First-principles data

Experimentally, CdTe (F-43m) has a formation enthalpy of -92.5 kJ/mol (single crystal, 298 K). With LAK, we obtain for rock-salt CdTe (Fm-3m) a formation enthalpy of -0.38 eV atom⁻¹.